First-principles data

Task: estimate the HSE06 hybrid DFT result for ordered CuGaTe1.5S0.5 (C2, no. 5).
Answer: calculated least direct gap 1.42 eV

Task: estimate the HSE06 hybrid DFT result for Mg2Te3O8 (C2/c).
Answer: calculated least direct gap 4.89 eV and calculated band gap with spin-orbit coupling 4.76 eV